DFT results

RPBE//rev-vdW-DF2 run on the reaction SiClOCH(CH2N(CH3)2)(CH3)* → SiOCH(CH2N(CH3)2)(CH3)* + Cl* on Ni-terminated δ-Ni2Si(100) (axes b < a < c) (remark: the barrier may be far too high, as the path may not begin at the reactant's lowest pose) finished: activation barrier relative to the adsorbed reactant = 0.58 eV
LAK on r²SCAN geometries run on amorphous mixed oxide of indium, gallium and zinc in the atomic proportions 2:1:1, Zn atom (bonded to 4 O at 1.86 to 2.00 Å), defect-free, melt-quenched sample 4 (remark: such values missed their lab check; a learned potential made the glass) finished: ⁶⁷Zn C_Q = -23.9 MHz
ωB97M-V//ωB97X-D3(BJ) run on RhF2⁻(g) → RhF(g) + F⁻(g) (remark: not checked against measurements) finished: dissociation energy D_0 = 3.48 eV
HSE06 on r²SCAN geometries run on additional ruthenium atom in the amorphous Y2Si2O7 matrix, charge +1, Fermi level at the gap centre, ⟨lowest-energy site⟩ averaged over the simulation cells (remark: not checked against measurements; a learned potential made the glass) finished: E_sol (ref. free Ru atom) = -2.59 eV